Calculated properties

Task: estimate the r2SCAN ΔSCF on r2SCAN+rVV10 geometries result for a surface Zr atom (bonded to 6 O, and to O of the adsorbate; 1.6 Å below the adsorbate-free surface's top heavy atom; one of 2 alike) beside intact adsorbed Si(OEt)4 on hydroxylated monoclinic ZrO2(-111), with 4.5 bridging OH per nm² (coverage 0.75 per nm²) (remark: its lab check passed, but had no case like this; a bond of the surface opens; less sure for a transition metal in a compound).
Answer: Zr 3d5/2 CLS relative to the substrate component 0.11 eV, Zr 3d5/2 BE shift from the substrate line (initial-state part only) 0.03 eV and final-state relaxation term in BE(Zr 3d5/2) − BE(substrate Zr 3d5/2) 0.08 eV

Task: estimate the DD-PBE0 on HSE06 geometries result for a W dopant on a Hf site next to a La dopant on a Zr site (WHf–LaZr) in ZrHfO4 in No. 7 (polar orthorhombic phase, Hf and Zr in alternate (001) planes, charge 0, spin 1/2, about C1 symmetry, nucleus: O with 1 W at 1.94 Å, 1 Zr at 2.24 Å and 1 Hf at 2.25 Å, 1.94 Å from the atom with the most spin).
Answer: Fermi contact hyperfine coupling a_iso of ¹⁷O 0.33 MHz, anisotropic part b of the ¹⁷O hyperfine interaction (A∥ = a_iso + 2b) -9.14 MHz, ¹⁷O quadrupolar coupling constant C_Q 3.82 MHz and Voronoi spin population of the atom 0.061 electrons

Q: What does HSE06 on r2SCAN geometries give for an O atom (bonded to 1 In and 2 Zn; 3.63 Å from the defect) at an O vacancy (charge +2; the missing O was bonded to 2 In, 1 Ga and 1 Zn; nearest metals In at 2.3 Å, Zn at 2.5 Å, Ga at 2.8 Å, In at 2.8 Å and Ga at 3.0 Å) in amorphous In-Ga-Zn oxide (In:Ga:Zn = 1:1:2) (remark: such values missed their lab check; a learned potential made the glass)?
A: The ¹⁷O C_Q is 4.36 MHz.

Q: What does HSE06 on r2SCAN geometries give for interstitial Ga in amorphous Al3O3N (q = 0, ensemble mean over amorphous models, lowest-energy site in each) (remark: not checked against measurements; a learned potential made the glass; charge or spin leaves the guest in some cells; an electronic state is unsure)?
A: The solution energy relative to a free Ga atom is 0.44 eV.

Q: What does ωB97M-V//r2SCAN+rVV10 give for the reaction O-ZnMe* + H2O → O-Zn(OH)* + CH4 (co-reactant's ligand exchange; following O-H* + ZnMe2 → O-ZnMe* + CH4; the grafted Zn is bonded to one O and two OH of the surface) on hydroxylated (010) surface of β-Ga2O3 with terminal and bridging OH densities of 5.8 and 5.8 nm⁻², respectively (1.37 nm² surface cell) (remark: r2SCAN+rVV10 missed its lab check on barriers)?
A: The surface reaction barrier from the adsorbed reactant, E_act is 1.21 eV, the apparent barrier referenced to separated reactants is 0.44 eV and the backward barrier from the adsorbed products is 0.66 eV.

Q: What does r2SCAN+rVV10+SOC give for Ga adatom on free-standing monolayer 2H-WS2 (remark: a shallow level, mostly set by the cell's size; depends on the cell's size; such values missed their lab check)?
A: The charge-state transition level (+1/0) referenced to the VBM is 1.28 eV, the charge-state transition level (+1/0) under the CBM is 0.44 eV and the ε(+1/0) − E_vac is -4.45 eV.

Task: estimate the LC-ωPBE-D3(BJ)/SMD//B3LYP-D4 result for the aqueous cleavage of the Si-O bond of SiF-O at a corner of the prism Si6O9, on the edge between its two triangles, whose other corners bear H (a cluster model of SiO2) by OH⁻ (1 M etchant, 3 more waters treated explicitly, associative channel) (remark: this method missed its lab check; the change with temperature is unreliable).
Answer: base-10 logarithm of the per-bond Eyring rate in s⁻¹ at 80 °C and an etchant concentration of 1 mol L⁻¹ 3.5

Task: estimate the DFT-PBEsol result for tetragonal (P42/nmc) Hf0.5Zr0.5O2 with Se on 1.56% of the anion sites (stress-free, one quasi-random Hf16Zr16O63Se cell) (remark: the same calculation in r2SCAN+rVV10 missed its lab check; the tetragonal cell is distorted, and is tetragonal only on average).
Answer: mean static relative permittivity at constant strain 56.4, lowest principal static dielectric constant at constant strain 20.7, intermediate principal clamped static permittivity ε^S 59.0 and highest principal static relative permittivity at constant strain 89.5

Q: What does RPBE ΔSCF on r2SCAN+rVV10 geometries give for an N atom (in C2H6N; bonded to 2 C, and to 2 Cu of the surface; one of 2 alike) of the adsorbed product of the step Ti(NMe2)3* → Ti(NMe2)2* + NMe2* (earlier: Ti(NMe2)4 dissociates at its bond to NMe2) on uncovered (111) face of copper (adsorbate coverage of 1.14 per nm²) (remark: not checked against measurements; the product may have lower forms)?
A: The N 1s binding energy shift with respect to N bound to 2 C and one Ti in gas-phase TDMAT (work function of the adsorbate-free surface added) is -0.35 eV.

Task: estimate the HSE06 ΔSCF on r2SCAN+rVV10 geometries result for a surface Hf atom (bonded to 4 O, and to 3 F of the adsorbate; 0.8 Å below the adsorbate-free surface's top heavy atom) beside reacted MoF6 (split into F4Mo (on Hf and O) and 2 × F (on Hf)) on bare monoclinic-phase HfO2 (001) substrate (adsorbate coverage of 0.95 per nm²) (remark: its lab check passed, but had no case like this; the surface is metastable, as it has a lower form; its calibration, in a metal, may not carry over; other products may be lower; less sure for a transition metal in a compound).
Answer: Hf 4f7/2 binding energy (referenced to the vacuum level of the adsorbate-free surface, calibrated to one measured line) 22.42 eV

Q: What does harmonic transition-state theory on optB88-vdW//rev-vdW-DF2 give for the dissociation of MoN(PF3)2* into MoN(PF3)* and PF3* on Mo/N-terminated β-Mo2N(001) (remark: the same calculation in rev-vdW-DF2 missed its lab check on barriers; a ligand is bound by another atom than usual; the barrier may be too low, as DFT didn't follow the whole path; an earlier saddle may be higher)?
A: The log10 of the reverse rate coefficient in s⁻¹ per surface site at 300 °C, for unit coverages of the reacting species is 5.4.

Q: What does LAK on r2SCAN geometries give for an O atom (bonded to 3 Ga; 3.52 Å from the defect) at interstitial H (charge +1; as a hydroxyl; nearest metals Ga at 2.3 Å, Ga at 2.4 Å, Ga at 2.7 Å, Ga at 2.9 Å and Ga at 3.0 Å) in amorphous ternary oxide containing gallium and zinc in a mole ratio of 5 to 1 (remark: such values missed their lab check; a learned potential made the glass)?
A: The ¹⁷O C_Q is 4.48 MHz.

Task: estimate the LAK on r2SCAN geometries result for an O atom (bonded to 1 In and 2 Ga; 3.90 Å from the defect) at an O vacancy with one H 4.1 Å away (charge +1; as H on metal; the missing O was bonded to 3 Ga; the metals nearest to the vacant site are Ga at 2.2 Å, Ga at 2.6 Å, Ga at 2.9 Å, Ga at 3.1 Å and Ga at 3.1 Å) in amorphous ternary oxide containing indium and gallium in a mole ratio of 1 to 5 (remark: such values missed their lab check; a learned potential made the glass).
Answer: ¹⁷O C_Q 5.94 MHz

Task: estimate the rev-vdW-DF2//r2SCAN+rVV10 result for the reaction Y* + 3 Hacnac(g) → Y vacancy holding 3 H + Y(acnac)3(g) (acnac = 4-iminopent-2-en-2-olate) at a top Y atom (originally bonded to 5 O) on clean Y2O3(111) surface of the bixbyite phase (1.94 nm² surface cell) (remark: r2SCAN+rVV10 missed its lab check on which materials etch).
Answer: energy of the overall reaction per atom removed -0.46 eV

Task: estimate the DD-RSH-CAM result for interstitial W (W_i) in Al2SbAs in No. 115 (ordered alloy) (remark: a lower state may be missing; a further charge may be stable; this method missed its lab check).
Answer: lowest value of q among the stable charge states 0.00 e

Task: estimate the r2SCAN with semicore states result for a Zn atom (bonded to 4 O at 1.95 to 2.16 Å) in amorphous In-Zn oxide (In:Zn = 2:1) (defect-free, quenched sample 8) (remark: such values missed their lab check; a learned potential made the glass).
Answer: ⁶⁷Zn NQCC (C_Q) -25.1 MHz

Q: What does DFT-HSE06 give for an As DB (neighbors: 2 Ga, 1 In) with Cl added, close to the interface between Al2O3 and In0.5Ga0.5As(110) (1.0 Å into In0.5Ga0.5As from interface 2, bottom In0.5Ga0.5As (110) face / Al2O3) (remark: one site in one model; the passivant doesn't stay bonded at the defect; the defect moves or rebonds away from this site)?
A: The total spin magnetic moment (q = -1) is 1 μB, the d_min of the Cl atom (bond to Ga, q = -1) is 2.209 angstrom, the intrinsic atomic orbital (IAO) partial charge of Cl in charge state -1 is -0.23 e and the largest Hirshfeld atomic magnetic moment, on As, in charge state -1 is 0.48 μB.

Q: What does DFT-r2SCAN give for interstitial K (K_i) in wurtzite BeO in No. 186 (in the lowest-lying minimum on its diffusion path) (remark: not checked against measurements)?
A: The lowest principal value of the elastic dipole tensor for q = +1, E_F = E_VBM (positive = expansive) is 31.6 eV, the intermediate principal value of the elastic dipole tensor (positive = expansive) for charge state +1, Fermi level at the VBM is 34.9 eV and the largest principal value of the elastic dipole tensor in charge state +1 with the Fermi level at the VBM (positive for lattice expansion) is 42.4 eV.

Q: What does r2SCAN+rVV10 give for the band of the O-H stretch of hydrogen-bonded OH bonded to Si (one mode per cell) at the reacting site before the step O-Ru(C5H5)* + H2O → O-Ru(OH)* + CpH (earlier: RuCp2 binds at O-H and loses Cp as CpH) on α-cristobalite SiO2(101) with 4.9 single silanols per nm² (1.6 nm² cell) (remark: such values missed their lab check in r2SCAN+rVV10)?
A: The harmonic normal-mode frequency is 3530 cm⁻¹ and the harmonic vibrational frequency upon H-to-D isotopic substitution is 2574 cm⁻¹.

Q: What does RPBE give for V_O near the interface of orthorhombic HfO2 with its (100) face on amorphous SiO2 (0.3 Å into the orthorhombic HfO2 from interface 1, total charge 0, reaction: the O vacancy + H2 → 2 H on its cations) (remark: one path at one site in one model; the bonds that change differ from those named; not checked against measurements)?
A: The energy of the initial state with respect to the neutral site plus free H2 is 0.47 eV, the apparent reaction barrier measured from the isolated neutral site and gaseous H2 is 2.07 eV and the E_FS relative to neutral site + H2(g) is 0.25 eV.

Q: What does r2SCAN+rVV10 give for the etch step (*Si)3CH + HF(g) → (*Si)3CF + H2(g) (HF replacing H) on H-terminated 4H-SiC(000-1) (one H per surface C atom) (0.98 nm² surface cell) (remark: not checked against measurements; on the hexagonally stacked one of this polytype's two terraces)?
A: The energy of adsorption before reaction (negative = favourable) is -0.21 eV, the energy of reaction for infinitely separated reactants and products is 1.38 eV, the relative energy of the adsorbed product state (separated reactants = 0) is 1.33 eV and the energy required to desorb the volatile reaction product is 0.05 eV.

Q: What does transition-state theory on HSE06-D3(BJ)//r2SCAN+rVV10 give for the ligand transfer F* + Zn(CH3)2 → CH3* + ZnF(CH3), which hands CH3 to a top La atom (originally bonded to 9 F) on LaF3(0001) (1.33 nm² cell) (remark: r2SCAN+rVV10 missed its lab check on barriers; a lower path may exist; the products lie above the transition state)?
A: The log10 of the rate of passing over the activation barrier in s⁻¹ per available site, gas reactant at 1 Torr, 150 °C is -13.1, the log10 of the rate of passing over the activation barrier in s⁻¹ per available site, gas reactant at 1 Torr, 250 °C is -10.3, the log10 of the rate of passing over the activation barrier in s⁻¹ per available site, gas reactant at 1 Torr, 350 °C is -8.4, the log10 of the first-order rate constant in s⁻¹ for reaction of the adsorbed reactant at 150 °C is -9.4, the log10 of the first-order rate constant in s⁻¹ for reaction of the adsorbed reactant at 250 °C is -5.1 and the log10 of the first-order rate constant in s⁻¹ for reaction of the adsorbed reactant at 350 °C is -2.1.

Q: What does HSE06 on r2SCAN geometries give for a Ga atom (bonded to 4 O; 3.64 Å from the defect) at an O vacancy (charge +2; the missing O was bonded to 2 In, 1 Ga and 1 Zn; nearest metals Ga at 2.0 Å, In at 2.1 Å, Zn at 2.2 Å, In at 2.2 Å and In at 3.4 Å) in amorphous In-Ga-Zn oxide (In:Ga:Zn = 3:2:1) (remark: such values missed their lab check; a learned potential made the glass)?
A: The quadrupole interaction constant C_Q of the ⁷¹Ga nucleus is 14.4 MHz.

Q: What does DFT-HSE06 give for interstitial Co (Co_i) in zinc-blende SiGe in No. 216 (an ordered alloy, charge 0, spin 3/2, about Td symmetry, nucleus: Si with 4 Ge at 2.41 to 2.44 Å and 1 Co at 2.44 Å, 2.44 Å from the atom with the most spin, mean of 4 alike)?
A: The Voronoi spin population of the atom is 0.038 electrons, the s contribution to the site's PAW-sphere spin magnetisation is 0.004 electrons, the atomic p spin population ρ_p (PAW sphere) is 0.014 electrons and the atomic d spin population ρ_d (PAW sphere) is 0.001 electrons.

Task: estimate the PBEsol ΔSCF on r2SCAN+rVV10 geometries result for a Si atom (in Cl2Si; bonded to 2 Cl, and to 3 O of the surface) of the adsorbed product of the step SiCl3* → SiCl2* + Cl* (earlier: Si2Cl6 dissociates at its bond to SiCl3; SiCl3 = trichlorosilyl) on clean (0001) face of Al2O3 in the alpha phase (adsorbate coverage of 0.73 per nm²) (remark: its lab check passed, but had no case like this; the product may have lower forms; less sure, as electrons probably drifted into a level that the hole pulls down).
Answer: Si 2p3/2 binding energy (referenced to the vacuum level of the adsorbate-free surface, calibrated to one measured line) 108.61 eV

Task: estimate the DFT-HSE06 result for N on O's site next to a vacancy of O in MgO in Fm-3m (charge +2, spin 1/2, about C2 symmetry, nucleus: N with 6 Mg at 2.07 to 2.22 Å, part of the defect and with the most spin).
Answer: nitrogen-14 hyperfine interaction tensor eigenvalue closest to zero -22.5 MHz, intermediate-magnitude principal value of the ¹⁴N hyperfine tensor -24.4 MHz, principal ¹⁴N hyperfine coupling constant of largest magnitude 84.0 MHz and core spin-polarisation contribution to the ¹⁴N Fermi contact term -36.0 MHz

Task: estimate the RPBE//rev-vdW-DF2 result for the reaction CH3OH* → CH3* + OH* on Ru(0001) precovered with 1.3 cod per nm² (1.59 nm² cell, cod: 1,5-cyclooctadiene).
Answer: activation energy (E_a) relative to the adsorbed reactant state 1.60 eV, reverse activation barrier from the separately adsorbed products 1.97 eV and TS energy vs. gas-phase reactant 1.63 eV

Task: estimate the r2SCAN with HSE06 band edges result for an As dopant on an Al site (AsAl) in AlGa3P4 in No. 215 (ordered alloy, under the most favorable growth conditions for the defect, Δμ_As = 0 eV and Δμ_Al = -1.49 eV relative to the elemental phases) (remark: not checked against measurements).
Answer: formation energy in the +2 charge state with the Fermi level at the valence band maximum -0.19 eV, formation energy in the +1 charge state with the Fermi level at the valence band maximum 0.63 eV, formation energy in the 0 charge state with the Fermi level at the valence band maximum 1.93 eV, formation energy in the -1 charge state with the Fermi level at the valence band maximum 4.21 eV and defect formation energy at mid-gap 1.77 eV

Q: What does HSE06 on r2SCAN+rVV10 geometries give for Fe in place of Ti paired with a vacancy of O at the 180° domain wall on (100) in tetragonal BaTiO3 (with a and b clamped to SrTiO3, charge +1, defect at (0.5, 0.5, 0.5) and (0, 0.5, 0.5) of the non-polar parent's cell, one defect per 65 Å² of wall, wall moving held flat) (remark: not checked against measurements; uncorrected for its images' field, which can attract the wall; may not be converged with the cell's length)?
A: The energy barrier for the DW to step through the point defect, easy direction of motion is 0.249 eV, the domain-wall step barrier through the defect, harder direction is 0.286 eV, the overall barrier to wall passage through the defect, lower-barrier direction is 0.480 eV and the E_a for domain-wall motion past the defect (overall, hard direction) is 0.493 eV.

Q: What does PBEsol ΔSCF on r2SCAN+rVV10 geometries give for a Si atom (in I3Si; bonded to 3 I, and to N of the surface) of the adsorbed product of the step N-H* + SiI4 → N-SiI3* + HI on (0001) face of beta-Si3N4 bearing 6.0 NH2 and 6.0 NH species per square nanometre (adsorbate coverage of 0.67 per nm²) (remark: not checked against measurements; the product may have lower forms)?
A: The Si 2p3/2 core-level shift with respect to Si bound to 4 I atoms in gaseous SiI4 is -2.20 eV.

Task: estimate the transition-state theory on r2SCAN+rVV10 result for the reaction Ge-Ge + H2S → Ge-SH + H-Ge of one molecule with one Ge-Ge bond in a-GeSe (at one 2.6 Å bond selected for low transition-state energy, attacked Ge coordinated by 2 Se and 1 Ge, leaving Ge by 2 Se and 2 Ge, its other bonds at 103°, 110° and 127° to the breaking bond) (remark: not checked against measurements; a learned potential made the glass; other bonds change too; may be several orders of magnitude too high; no tunnelling or back reaction).
Answer: log10 of the rate constant in s⁻¹ from the pre-reaction complex at 25 °C 5.4

Task: estimate the HSE06 on r2SCAN geometries result for a Zn atom (bonded to 3 O; to 4 O without the defect; 3.92 Å from the defect) at interstitial H (charge -1; as a hydroxyl; nearest metals Zn at 2.4 Å, Zn at 2.4 Å, Zn at 2.7 Å, Zn at 2.9 Å and Ga at 3.3 Å) in amorphous ternary oxide containing gallium and zinc in a mole ratio of 1 to 2 (remark: such values missed their lab check; a learned potential made the glass; metals trap two of the electrons, and in HSE06 such forms are almost never as stable as charge +1; includes a lasting rearrangement of the glass).
Answer: ⁶⁷Zn NQCC (C_Q) 34.6 MHz